Simulation summary

InSbS<sub>3</sub> (No. 62) by HSE06 hybrid DFT → calculated energy band gap 2.1 eV
Ba7In3O2 (I4/mmm) by r2SCAN meta-GGA → compression modulus 29 GPa
TlBa<sub>8</sub>Cr<sub>7</sub>F<sub>40</sub> (No. 1) by r2SCAN+U → E<sub>f</sub> -3.5 eV/atom
Cu<sub>2</sub>MgGeTe<sub>4</sub> (No. 121) by r2SCAN+rVV10 → magnetization M 0.0 μB per atom
double perovskite strontium zinc tungstate (No. 14) by r2SCAN (on a learned potential's structures, which DFT didn't relax again where its forces were small, with any size correction from that potential's own relaxations) → 3D migration barrier of interstitial H 0.58 eV
Hf3AlC (Cmcm), anion: C by r2SCAN meta-GGA → hydrolysis reaction energy ΔE for CH<sub>4</sub> generation -2.37 eV per H₂O
SrAcIn<sub>4</sub>Bi<sub>4</sub> (No. 164) by r2SCAN+rVV10 → ρ 7.32 g/cc, decomposition energy ΔE<sub>d</sub> (compound minus competing phases) 86 meV atom⁻¹, energy of cohesion 3.07 eV/atom, total density of states (TDOS) at E<sub>F</sub> 0.41 per eV per atom
Mg4PdGa (I422), (110) surface, another cut by r2SCAN meta-GGA → γ<sub>surf</sub> 0.9 J/m²